Calculated properties

According to PBE, β-Ge3N4 in P63/m has a calculated smallest direct gap of 1.746 eV.
At the SevenNet-l3i5 (machine-learned potential) level, Sc₂AgCuCl₈ in P4̄ (+1.5% equibiaxial strain in (110)) shows a mean atomic volume of 31 A^3/atom.
At the MACE-MPA-0 (machine-learned potential) level, WNb₂CN₂ in Immm shows a ΔEf of -0.5 eV per atom.
According to LDA, Ge2SiN4 in Pm (+1% uniaxial strain along [010]) has a total energy per atom referenced to zero strain of 1.457 meV/atom and a uniaxial stress (+ tensile, − compressive) of 4.114 GPa.
According to PET-MAD-S 1.6 (machine-learned potential), HfWO₄ in Cmmm (-2% strain applied along the [001] axis) has a mean atomic volume of 12 A^3/atom.
According to r²SCAN, HfZrCN in P4/mmm (at 4.5 GPa) has a frequency of the lowest Γ-point optical mode (negative values denote imaginary frequencies) of 189.4 cm⁻¹.
According to PBEsol, cubic Laves phase YIr₂ (-1% equibiaxial strain in (001)) has a mean density of states in a window of roughly ±0.2 eV centred on EF of 0.603 states/eV per atom, a total energy per atom referenced to zero strain of 3.497 meV/atom and a mean in-plane stress σ∥ (positive = tensile) of -3.237 GPa.
At the PBE level, ScGe2SbTe5 in P3m1 (-0.5% biaxial strain in the (0001) plane) (remark: doubtful) shows an electron effective mass of 0.25 m_0.